Calculated properties

At the PBEsol level, hexagonal AuScGe in P63mc (under an applied pressure of 5 GPa) (remark: doubtful) shows a DOS within ~0.2 eV of E_F of 0.192 states/eV per atom and a product of resistivity and electron mean free path along the c direction of 59.84 10⁻¹⁶ Ω m².